Mo3Ti4 [C2/m, #12]
functional: DFT-HSE06
N(E) within ~0.2 eV of EF: 0.878 states/eV per atom

In4Pd2Rh [I4/mmm, #139], Pd_{In}[0], 28-site supercell, all Δμ = 0 relative to the elemental phases
functional: optB88-vdW
remark: doubtful: it includes the strain energy of another functional's geometry
E_form: -0.5 eV

Sc3In3Ga2N8 [C2/m], neutral In vacancy (site 1 of 2), 48-atom cell
functional: r²SCAN+rVV10
total magnetization of the cell: 3 Bohr magnetons
maximum atom-resolved spin moment: 0.501 Bohr magnetons

Al2B3GaN6(10-10) slab [P31m, #157], film thickness 12.8 Å
functional: DFT (LDA)
remark: doubtful: it includes the strain energy of another functional's geometry
specific surface energy: 1.0 J m-2

As6Ga7P [R3m, #160]
functional: B3LYP
computed largest Eg near the Fermi energy: 1.662 eV
computed E_gap (HOMO-LUMO): 1.662 eV

α-cristobalite germanium(IV) oxide
functional: DFT-r2SCAN
conduction-band effective mass: 0.44 m₀

FePt3 [I4/mmm], (100) surface, 5.8 Å film
functional: DFT-PBEsol
N(E) within ~0.2 eV of EF: 1.255 states/eV per atom
electron spin polarization in an energy window around EF: -33.37 %
maximum atom-resolved spin moment: 3.228 Bohr magnetons

double perovskite cesium sodium lanthanum chloride, V_{Cs}[0], 30-site supercell, all Δμ = 0 relative to the elemental phases
functional: DFT-r2SCAN
remark: doubtful: the cell's symmetry or starting geometry may have kept it from a lower structure
E_form: 6.1 eV

Ge2C [I41/amd], (110) surface, 7.4 Å film
functional: r²SCAN+rVV10
remark: doubtful: it includes the strain energy of another functional's geometry
specific surface energy: 1.7 J m-2

TiMo6Al [C2/m], neutral Mo vacancy (next to 2 Al, 4 Mo and 2 Ti), 24-atom cell
functional: DFT-PBEsol
N(E) within ~0.4 eV of EF: 0.771 states/eV per atom

Ag2In3 [C2/m, #12]
functional: DFT-PBEsol
formation energy: 0.0 eV atom⁻¹

MgZn2-type Re2Tm
functional: DFT-r2SCAN
N(E) within ~0.4 eV of EF: 1.484 states/eV per atom
electron spin polarization in an energy window around EF: -58.52 %
maximum atom-resolved spin moment: 1.751 Bohr magnetons

Ba2In3Bi2 [C2/m], (100) surface, 5.8 Å film
functional: DFT-PBEsol
N(E) within ~0.2 eV of EF: 0.383 states/eV per atom

AsAu2RbS4(001) slab [I222, #23], film thickness 8.6 Å
functional: DFT-r2SCAN
EA: 3.8 eV

B3V [C2/m, #12], v_{B}[0] (7-fold site), supercell of 24 atoms
functional: DFT-r2SCAN
mean outward displacement of first-shell atoms from the defect site: 0.060 Å
displacement d_max of the most displaced host atom: 0.101 Å

CoPd, (10-10) film, about 9 Å thick ({211} on the underlying cubic axes), with Ir for the outermost Pd
functional: DFT-PBEsol
computed bandgap: 0.0 eV